Computed values

1. Ag$_{7}$Cu$_{3}$ [P4/mmm, no. 123], (110) face, 8.1 Å thick layer: DFT-r2SCAN electron work function 4.23 eV
2. IrPdCuGa [F-43m, no. 216], (110) face, 8.4 Å thick layer: HISS electron work function 5.05 eV
3. Pd8Au2Te [C2/m], (110) surface, 7.8 Å film: OFR2 electron work function 4.80 eV
4. orthorhombic Co$_{2}$Si, (110) face, 8.8 Å thick layer: DFT (LDA) electron work function 4.83 eV
5. YScAg$_{4}$ [Cmmm, no. 65], (100) face, 10.2 Å thick layer: DFT-r2SCAN electron work function 3.80 eV
6. Co$_{5}$NiAl$_{6}$ [P2/m, no. 10], (100) face, 6.0 Å thick layer: DFT-r2SCAN electron work function 4.90 eV
7. Ti$_{2}$Nb$_{3}$Ru$_{5}$, (100)-oriented film, ~13 Å thick ({211} of the parent cubic lattice), outermost Ru replaced by Al: DFT-HSE06 electron work function 4.34 eV
8. LaRhCuZn [R3m], (11-20) surface, 6.4 Å film: r²SCAN+SOC electron work function 3.50 eV
9. Y$_{3}$RhNi [P2$_{1}$/m, no. 11], (010) face, 5.9 Å thick layer: DFT-PBEsol electron work function 2.79 eV
10. Au$_{2}$AgAl [P4/mmm, no. 123], (110) face, 4.4 Å thick layer: DFT-r2SCAN electron work function 4.52 eV
11. MgLaYAl, (110)-oriented film, with a thickness of about 8 Å: DFT-PBEsol electron work function 3.53 eV
12. Sr2GeAsSb [P-1], (010) surface, 14.0 Å film: DFT-r2SCAN electron work function 3.26 eV